## Ca5SrO6 (C2/m)
WC results
remark: doubtful: it includes the strain energy of another functional's geometry
formation energy from the elements: -3.0 eV/atom

## YAsO3 (R3m)
LAK results
formation energy from the elements: -2.7 eV/atom

## InCu3 (Pm-3m)
DFT-r2SCAN results
formation energy from the elements: 0.0 eV/atom

## AlB2N2P (I-4m2)
DFT (LDA) results
remark: doubtful: it includes the strain energy of another functional's geometry
formation energy from the elements: -0.8 eV/atom

## Ba4SbCl5 (Immm)
PET-OMat-S (machine-learned potential) results
formation energy from the elements: -2.3 eV/atom

## Ti3VRh2Pt2 (Fmmm)
GAM results
remark: not the ground state; doubtful
formation energy from the elements: -0.6 eV/atom

## ordered PbSn2Se2.5Te0.5 (P3m1)
DFT-HSE06 results
remark: doubtful: it includes the strain energy of another functional's geometry
formation energy from the elements: -0.4 eV/atom

## La6As2SbP3 (C2/m)
MACE-MPA-0 (machine-learned potential) results
formation energy from the elements: -1.5 eV/atom

## TiSrSb (I4/mmm)
MACE-MPA-0 (machine-learned potential) results
formation energy from the elements: -0.6 eV/atom

## GaAgMgSe3 (Cm)
TM results
remark: doubtful: it includes the strain energy of another functional's geometry
formation energy from the elements: -0.6 eV/atom

## Zn5Cd2O7 (R3m)
MACE-MPA-0 (machine-learned potential) results
formation energy from the elements: -1.4 eV/atom

## Au5IrCr2 (I4/mmm)
OFR2 results
formation energy from the elements: 0.1 eV/atom

## Pd3AuInSn (P3m1)
DFT-r2SCAN results
formation energy from the elements: -0.5 eV/atom

## RhLaAs (P6_3/mmc)
SevenNet-l3i5 (machine-learned potential) results
formation energy from the elements: -1.2 eV/atom

## Zn4ZrY (F-43m)
DFT-r2SCAN results
formation energy from the elements: -0.3 eV/atom

## V3Zn6AlGa2 (C2/m)
DFT-HSE06 results
formation energy from the elements: -0.2 eV/atom